| crystal | symmetry | system | method | remark | harmonic mean of the directional hole effective masses [m0] |
|---|---|---|---|---|---|
| MgCd3Zn2S6 | P3m1 | -2% biaxial strain in the (11-20) plane | LDA | - | 0.487 |
| NaHSe | P2_1/m | sheared by +2.25% between the [001] and [010] axes | r²SCAN | doubtful | 0.730 |
| ZnAgAsO4 | I-4 | - | PBEsol | doubtful | 2.152 |
| Ag2HfTeO6 | Fm-3m | - | PBEsol | - | 1.873 |